The (010) surface of Ca6SeTe5 (C2/m) (13.2 Å film) was studied in r²SCAN, where its ionization potential equals 4.62 eV.

Within GGA-PBEsol, the (11$\bar{2}$0) face of AlPd$_6$Ba$_2$Sb (R$\bar{3}$m, No. 166) (t$_{film}$ = 13.7 Å) (remark: doubtful: the cells may differ in a second way, such as a distortion that only some of them made, so their differences needn't come from the stated change) is found to have a N(E) within ~0.2 eV of E$_F$ of 0.458 states/eV per atom.

Within r2SCAN+D4, the (010) face of LaPTe (Pnma, No. 62) (t$_{film}$ = 4.0 Å) is found to have an ionization potential of 5.36 eV.

Sc substituting for Y in Mg2YAg (Cmcm) (1 in 8) was studied in r²SCAN, where its substitution energy equals 0.47 eV.